First-principles data

crystal; symmetry; method; density of states within about 0.2 eV of the Fermi level [states/eV per atom]
AuSbTe; C2/m, monoclinic; rMGGAC; 0.221
SrRuCuZn; R3m, rhombohedral; vdW-DF-cx; 0.534